- amorphous In-Zn oxide (In:Zn = 1:3), In atom (bonded to 5 O; 3.41 Å from the defect) at two interstitial H from a split H2 (charge 0; as one H on metal and a hydroxyl; the metals nearest to either H are Zn at 1.6 Å, Zn at 1.7 Å, Zn at 2.5 Å, Zn at 2.5 Å and In at 2.7 Å): LAK on r2SCAN geometries (remark: such values missed their lab check, which had only other elements; a learned potential made the glass; includes a lasting rearrangement of the glass) ¹¹⁵In C_Q 223 MHz
- amorphous In-Ga-Zn oxide (In:Ga:Zn = 4:1:1), In atom (bonded to 5 O; 3.91 Å from the defect) at an O vacancy holding two H (charge 0; as two H on metals; the missing O was bonded to 3 In and 1 Zn; nearest metals In at 2.2 Å, Zn at 2.2 Å, In at 2.3 Å, In at 2.5 Å and Ga at 3.2 Å): HSE06 on r2SCAN geometries (remark: such values missed their lab check, which had only other elements; a learned potential made the glass) ¹¹⁵In C_Q 174 MHz
- amorphous InGaO_x (In/Ga = 2/1), In atom (bonded to 5 O; 3.82 Å from the defect) at interstitial H (charge +1; as a hydroxyl; nearest metals Ga at 2.6 Å, In at 2.7 Å, In at 2.8 Å, In at 2.8 Å and Ga at 3.1 Å): HSE06 on r2SCAN geometries (remark: such values missed their lab check, which had only other elements; a learned potential made the glass) ¹¹⁵In C_Q -368 MHz
- amorphous multicomponent oxide with In, Ga and Zn cations in a mole ratio of 5:1:6, In atom (with a share of the trapped electrons; neighbours O at 2.25, 2.26, 2.34, 2.34 and 2.43 Å; nearest metal Zn at 2.97 Å; 2.41 Å from the defect) at interstitial H (charge -1; as a hydroxyl; nearest metals Zn at 2.4 Å, In at 2.4 Å, Zn at 2.4 Å, In at 2.5 Å and Zn at 2.9 Å): LAK on r2SCAN geometries (remark: such values missed their lab check, which had only other elements; a learned potential made the glass; the structure isn't a minimum in HSE06; it may ionize in a larger cell; metals trap two of the electrons, and in HSE06 such forms are almost never as stable as charge +1) ¹¹⁵In C_Q -176 MHz, asymmetry ηQ of the quadrupole coupling tensor 0.23
- a-InGaZnO₄, In atom (bonded to 5 O; to 6 O without the defect; 2.13 Å from the defect) at an O vacancy (charge +2; the missing O was bonded to 3 In; nearest metals In at 2.1 Å, In at 2.2 Å, In at 2.4 Å, Ga at 3.2 Å and In at 3.3 Å): LAK on r2SCAN geometries (remark: such values missed their lab check, which had only other elements; a learned potential made the glass) ¹¹⁵In C_Q -170 MHz
- amorphous InZnO_x (In/Zn = 2/1), In atom (bonded to 5 O at 2.08 to 2.29 Å), undefected host, quenched structure no. 4: r²SCAN (remark: such values missed their lab check, which had only other elements; a learned potential made the glass) ¹¹⁵In C_Q -278 MHz, asymmetry ηQ of the quadrupole coupling tensor 0.62
- amorphous multicomponent oxide with In, Ga and Zn cations in a mole ratio of 10:1:1, In atom (bonded to 6 O; 3.16 Å from the defect) at interstitial H (charge -1; as a hydroxyl; nearest metals Ga at 2.4 Å, In at 2.6 Å, In at 2.7 Å, In at 2.7 Å and In at 3.2 Å): LAK on r2SCAN geometries (remark: such values missed their lab check, which had only other elements; a learned potential made the glass; metals trap two of the electrons, and in HSE06 such forms are almost never as stable as charge +1; includes a lasting rearrangement of the glass) ¹¹⁵In C_Q -135 MHz
- amorphous InZnO_x (In/Zn = 1/5), In atom (neighbours O at 2.07, 2.17, 2.23, 2.41 and 2.45 Å; H at 1.78 Å; nearest metal Zn at 2.98 Å; 1.78 Å from the defect) at interstitial H (charge -1; as H on metal; nearest metals In at 1.8 Å, Zn at 2.7 Å, In at 2.8 Å, Zn at 2.9 Å and Zn at 2.9 Å): HSE06 on r2SCAN geometries (remark: such values missed their lab check, which had only other elements; a learned potential made the glass; usually not the lowest form at this charge; includes a lasting rearrangement of the glass) ¹¹⁵In C_Q -451 MHz, asymmetry ηQ of the quadrupole coupling tensor 0.29
- amorphous multicomponent oxide with In, Ga and Zn cations in a mole ratio of 3:1:1, In atom (bonded to 5 O and 1 H; to 6 O without the defect; 1.99 Å from the defect) at an O vacancy holding two H (charge 0; as two H on metals; the missing O was bonded to 4 In; nearest metals In at 2.1 Å, In at 2.2 Å, In at 2.4 Å, In at 2.6 Å and In at 3.8 Å): HSE06 on r2SCAN geometries (remark: such values missed their lab check, which had only other elements; a learned potential made the glass; the structure isn't a minimum in HSE06) ¹¹⁵In C_Q 145 MHz
- amorphous InGaO_x (In/Ga = 3/1), In atom (bonded to 5 O; 3.62 Å from the defect) at interstitial H (charge +1; as a hydroxyl; nearest metals Ga at 2.4 Å, In at 2.6 Å, In at 2.7 Å, In at 2.8 Å and In at 3.1 Å): LAK on r2SCAN geometries (remark: such values missed their lab check, which had only other elements; a learned potential made the glass) ¹¹⁵In C_Q 299 MHz
- amorphous InGaO_x (In/Ga = 1/2), In atom (bonded to 6 O at 2.12 to 2.35 Å), undefected host, quenched structure no. 4: HSE06 on r2SCAN geometries (remark: such values missed their lab check, which had only other elements; a learned potential made the glass) ¹¹⁵In C_Q -210 MHz
- amorphous In-Ga-Zn oxide (In:Ga:Zn = 2:1:3), In atom (bonded to 6 O; to 5 O without the defect; 3.88 Å from the defect) at interstitial H (charge -1; as H on metal; nearest metals Zn at 1.7 Å, Zn at 1.7 Å, Zn at 2.5 Å, Zn at 2.7 Å and In at 3.0 Å): r²SCAN (remark: such values missed their lab check, which had only other elements; a learned potential made the glass; usually not the lowest form at this charge; includes a lasting rearrangement of the glass; the sign means little, as η is near 1) ¹¹⁵In C_Q -158 MHz, asymmetry ηQ of the quadrupole coupling tensor 0.98
- amorphous InZnO_x (In/Zn = 5/1), In atom (bonded to 5 O and 1 H; to 5 O without the defect; 1.88 Å from the defect) at interstitial H (charge -1; as H on metal; nearest metals In at 1.9 Å, In at 1.9 Å, In at 3.1 Å, In at 3.3 Å and Zn at 3.4 Å): r²SCAN (remark: such values missed their lab check, which had only other elements; a learned potential made the glass; usually not the lowest form at this charge) ¹¹⁵In C_Q -197 MHz, asymmetry ηQ of the quadrupole coupling tensor 0.33
- amorphous multicomponent oxide with In, Ga and Zn cations in a mole ratio of 2:3:1, In atom (bonded to 5 O at 2.05 to 2.36 Å), undefected host, quenched structure no. 4: HSE06 on r2SCAN geometries (remark: such values missed their lab check, which had only other elements; a learned potential made the glass) ¹¹⁵In C_Q 265 MHz
- amorphous multicomponent oxide with In, Ga and Zn cations in a mole ratio of 2:1:2, In atom (bonded to 4 O; to 6 O without the defect; 2.84 Å from the defect) at an O vacancy holding one H (charge -1; as H on metal; the missing O was bonded to 2 In and 1 Ga; nearest metals Ga at 1.6 Å, In at 1.6 Å, In at 2.8 Å, Ga at 3.2 Å and Zn at 3.5 Å): HSE06 on r2SCAN geometries (remark: such values missed their lab check, which had only other elements; a learned potential made the glass; it may ionize in a larger cell; metals trap two of the electrons, and in HSE06 such forms are almost never as stable as charge +1) ¹¹⁵In C_Q 325 MHz
- amorphous multicomponent oxide with In, Ga and Zn cations in a mole ratio of 3:2:1, In atom (bonded to 5 O; to 6 O without the defect; 2.28 Å from the defect) at an O vacancy (charge +2; the missing O was bonded to 3 In; nearest metals In at 2.0 Å, In at 2.3 Å, In at 2.4 Å, Ga at 3.1 Å and Ga at 3.4 Å): LAK on r2SCAN geometries (remark: such values missed their lab check, which had only other elements; a learned potential made the glass) ¹¹⁵In C_Q -188 MHz